Crystal & Symmetry & Method & Result \\
\hline
Mg3AgGa2 & P4/mmm & r²SCAN & bare conduction-electron plasma energy E$_p$ 8.55 eV; smallest eigenvalue of the unscreened plasma frequency tensor 7.68 eV; lowest plasmon energy ħω_pl 12.47 eV; −ε$_1$/ε$_2$ at 633 nm 2.6; solar-weighted absorptance of an optically thick sample 14 %; fraction of daylight transmitted by a 10-nm-thick film 28 % \\
Sn$_2$IrLa$_2$ & C2/m, #12 & r²SCAN & bare conduction-electron plasma energy E$_p$ 2.37 eV; smallest eigenvalue of the unscreened plasma frequency tensor 1.57 eV; lowest plasmon energy ħω_pl 13.18 eV; solar-weighted absorptance of an optically thick sample 50 %; fraction of daylight transmitted by a 10-nm-thick film 29 %; hyperbolic window width 0.00 eV \\
GaNi$_2$Sc & P6$_3$/mmc, #194 & r²SCAN & bare conduction-electron plasma energy E$_p$ 4.87 eV; smallest eigenvalue of the unscreened plasma frequency tensor 3.90 eV; lowest plasmon energy ħω_pl 14.28 eV; −ε$_1$/ε$_2$ at 633 nm 0.28; solar-weighted absorptance of an optically thick sample 40 %; fraction of daylight transmitted by a 10-nm-thick film 33 % \\
Ga$_2$La & P6/mmm, #191 & r²SCAN & bare conduction-electron plasma energy E$_p$ 3.83 eV; smallest eigenvalue of the unscreened plasma frequency tensor 3.31 eV; lowest plasmon energy ħω_pl 12.99 eV; solar-weighted absorptance of an optically thick sample 51 %; fraction of daylight transmitted by a 10-nm-thick film 31 %; hyperbolic window width 0.00 eV \\
RhOsLa$_4$Cl$_2$ & P2/m, #10 & r2SCAN+rVV10 & bare conduction-electron plasma energy E$_p$ 2.95 eV; smallest eigenvalue of the unscreened plasma frequency tensor 1.11 eV; lowest plasmon energy ħω_pl 11.09 eV; solar-weighted absorptance of an optically thick sample 60 %; fraction of daylight transmitted by a 10-nm-thick film 41 %; hyperbolic window width 0.16 eV \\
Ga$_2$Au$_6$Cu & C2/m, #12 & r²SCAN & bare conduction-electron plasma energy E$_p$ 7.24 eV; smallest eigenvalue of the unscreened plasma frequency tensor 6.96 eV; −ε$_1$/ε$_2$ at 633 nm 1.3; solar-weighted absorptance of an optically thick sample 22 %; fraction of daylight transmitted by a 10-nm-thick film 31 %; hyperbolic window width 0.00 eV \\
Zn$_3$IrSc$_3$Ge$_2$ & P$\bar{6}$2m, #189 & r²SCAN & bare conduction-electron plasma energy E$_p$ 3.12 eV; lowest plasmon energy ħω_pl 15.34 eV; solar-weighted absorptance of an optically thick sample 48 %; fraction of daylight transmitted by a 10-nm-thick film 30 %; hyperbolic window width 0.00 eV; absorptive part ε$_2$ of the interband dielectric function averaged from 800 to 2500 nm 30 \\
Rh$_2$FeMg & P4/mmm, #123 & r²SCAN & bare conduction-electron plasma energy E$_p$ 5.05 eV; smallest eigenvalue of the unscreened plasma frequency tensor 4.11 eV; solar-weighted absorptance of an optically thick sample 42 %; fraction of daylight transmitted by a 10-nm-thick film 16 %; hyperbolic window width 0.00 eV; absorptive part ε$_2$ of the interband dielectric function averaged from 800 to 2500 nm 19 \\
IrRh$_2$Ge$_4$ & C2/m, #12 & r²SCAN & bare conduction-electron plasma energy E$_p$ 3.92 eV; smallest eigenvalue of the unscreened plasma frequency tensor 2.69 eV; lowest plasmon energy ħω_pl 19.60 eV; solar-weighted absorptance of an optically thick sample 52 %; fraction of daylight transmitted by a 10-nm-thick film 26 %; hyperbolic window width 0.00 eV \\
PdMgSi$_2$ & P2$_1$/m, #11 & r²SCAN & bare conduction-electron plasma energy E$_p$ 5.45 eV; smallest eigenvalue of the unscreened plasma frequency tensor 2.66 eV; lowest plasmon energy ħω_pl 17.15 eV; solar-weighted absorptance of an optically thick sample 44 %; fraction of daylight transmitted by a 10-nm-thick film 26 %; hyperbolic window width 0.57 eV \\
AuAg$_5$Pd$_6$ & Cmmm, #65 & r²SCAN & bare conduction-electron plasma energy E$_p$ 6.16 eV; smallest eigenvalue of the unscreened plasma frequency tensor 5.85 eV; −ε$_1$/ε$_2$ at 633 nm 0.44; solar-weighted absorptance of an optically thick sample 35 %; fraction of daylight transmitted by a 10-nm-thick film 32 %; hyperbolic window width 0.00 eV \\
HfCoAl2 & Cmcm & r²SCAN & bare conduction-electron plasma energy E$_p$ 3.92 eV; smallest eigenvalue of the unscreened plasma frequency tensor 2.80 eV; lowest plasmon energy ħω_pl 18.00 eV; solar-weighted absorptance of an optically thick sample 44 %; fraction of daylight transmitted by a 10-nm-thick film 22 %; hyperbolic window width 0.00 eV \\
SnZnTb & P6$_3$/mmc, #194 & r²SCAN & bare conduction-electron plasma energy E$_p$ 2.32 eV; smallest eigenvalue of the unscreened plasma frequency tensor 1.66 eV; lowest plasmon energy ħω_pl 13.78 eV; solar-weighted absorptance of an optically thick sample 48 %; fraction of daylight transmitted by a 10-nm-thick film 21 %; hyperbolic window width 0.04 eV \\
AlMg$_5$La$_6$ & Cmmm, #65 & r²SCAN & bare conduction-electron plasma energy E$_p$ 2.42 eV; smallest eigenvalue of the unscreened plasma frequency tensor 2.05 eV; lowest plasmon energy ħω_pl 10.78 eV; −ε$_1$/ε$_2$ at 633 nm 0.39; solar-weighted absorptance of an optically thick sample 40 %; fraction of daylight transmitted by a 10-nm-thick film 26 % \\
In$_2$Rh$_3$Y & P$\bar{3}$m1, #164 & r²SCAN & bare conduction-electron plasma energy E$_p$ 2.93 eV; smallest eigenvalue of the unscreened plasma frequency tensor 2.19 eV; lowest plasmon energy ħω_pl 13.29 eV; solar-weighted absorptance of an optically thick sample 46 %; fraction of daylight transmitted by a 10-nm-thick film 27 %; hyperbolic window width 0.00 eV \\
Ca2Rh2Ga3 & C2/m & r²SCAN & bare conduction-electron plasma energy E$_p$ 3.67 eV; smallest eigenvalue of the unscreened plasma frequency tensor 2.91 eV; lowest plasmon energy ħω_pl 13.81 eV; −ε$_1$/ε$_2$ at 633 nm 0.18; solar-weighted absorptance of an optically thick sample 44 %; fraction of daylight transmitted by a 10-nm-thick film 37 % \\